DFT results

Compound & Space group & Method & Remark & E_mix (ref. NaNO₃ and LiNO₃, both R3̄c) [meV per atom] \\
\hline
NaLiN₂O₆ & R3̄, rhombohedral & rSCAN & doubtful: it includes the strain energy of another functional's geometry & 0.714 \\